[PBEsol] ScTi₂Co₃ in P4/mmm, point defect Ir_Co (13-fold site), 1 in every 12 substituted: average DOS within approximately ±0.4 eV of the Fermi level = 0.958 states/eV per atom, spin polarization around the Fermi energy = 1.31 %, net magnetic moment of the simulation cell (spin only) = 0.980 μB, maximum site-projected spin moment = 0.428 μB